Computed values

| formula | symmetry | system | theory | remark | substitution energy [eV] |
|---|---|---|---|---|---|
| ScZn2Ga2 | I4/mmm | Al substituting for Ga, 1 in 10 | PET-OMAD-S (machine-learned potential) | - | 0.33 |
| MoRu$_{3}$Al$_{2}$ | P4/mmm, no. 123 | Zn$_{\mathrm{Al}}$ center, 1 in 8 | r²SCAN | - | 1.67 |
| CoN$_{2}$O$_{2}$I | Pnma, no. 62 | C$_{\mathrm{N}}$ center (site 1 of 2), 1 in 16 | r²SCAN+D3(BJ) | - | -0.95 |
| KAuS$_{3}$ | C2/c, no. 15 | Sr$_{\mathrm{K}}$ center, 1 in 6 | r²SCAN | doubtful: a missing or small moment may come from starting with too little spin, or none | -0.56 |
| LaSbP$_{2}$ | Cm, no. 8 | Ca$_{\mathrm{La}}$ center, 1 in 9 | HSE | doubtful: it includes the strain energy of another functional's geometry | 1.71 |
| HfMoCN | P31m, no. 157 | Bi$_{\mathrm{Mo}}$ center (3-fold site), 1 in 9 | HSE | - | 2.29 |
| Pt$_{5}$NiAs | Pmmm, no. 47 | Sn$_{\mathrm{As}}$ center, 1 in 4 | HSE | doubtful: it includes the strain energy of another functional's geometry | -0.34 |
| In$_{2}$GaP$_{2}$As | Cm, no. 8 | Cd$_{\mathrm{In}}$ center (next to 1 As and 3 P), 1 in 12 | r²SCAN | - | 1.05 |
| CaFeNiSi$_{2}$ | I$\bar{4}$m2, no. 119 | Mo$_{\mathrm{Fe}}$ center, 1 in 5 | HSE | - | -0.44 |
| TiOsRuSi | F$\bar{4}$3m, no. 216 | B$_{\mathrm{Si}}$ center, 1 in 8 | r²SCAN | - | 2.92 |
| Pu2O2S | P-3m1 | P substituting for S, 1 in 6 | GGA-PBEsol | - | 1.37 |
| KNaMg$_{2}$Bi$_{2}$ | P4mm, no. 99 | Ge$_{\mathrm{Bi}}$ center (site 1 of 2), 1 in 8 | GGA-PBEsol | - | 1.10 |